Simulation summary

Q: What does HSE give for CdPb3Se2STe (Cm)?
A: The calculated band-gap energy is 1.61 eV.

Task: estimate the HSE result for monoclinic Cd₂Sn₂P₃Sb (C2).
Answer: calculated band-gap energy 0.78 eV

Q: What does HSE give for rhombohedral thallium tin triiodide (TlSnI₃) (R3̄)?
A: The calculated band-gap energy is 2.49 eV.

Task: estimate the Hartree-Fock result for tetragonal LuScAs₂O₈ (I4̄m2).
Answer: calculated band-gap energy 15.46 eV

Task: estimate the GGA-PBEsol result for NaInSe2 (P-3m1) (-3% biaxial strain in the (0001) plane, other dimensions held).
Answer: calculated band-gap energy 1.17 eV

Task: estimate the GGA-PBEsol result for rhombohedral NaLuBi₂O₆ (R3).
Answer: calculated band-gap energy 0.76 eV

Q: What does r²SCAN give for tetragonal Ca₂PtAuN (P4/mmm)?
A: The calculated band-gap energy is 0.00 eV.

Task: estimate the HSE result for rhombohedral MgCdZn₃O₅ (R3m).
Answer: calculated band-gap energy 2.01 eV

Task: estimate the HSE result for tetragonal Cu₂InAlTe₄ (I4̄).
Answer: calculated band-gap energy 1.50 eV

Task: estimate the HSE result for orthorhombic Na₂GeBr₃Cl (Amm2).
Answer: calculated band-gap energy 3.57 eV

Task: estimate the AK13 result for SrCa3Te2S2 (Cmmm) (+1.5% biaxial strain in the (001) plane, other dimensions held).
Answer: calculated band-gap energy 3.08 eV

Q: What does HSE give for rhombohedral Bi₂In₂STe₅ (R3m)?
A: The calculated band-gap energy is 0.49 eV.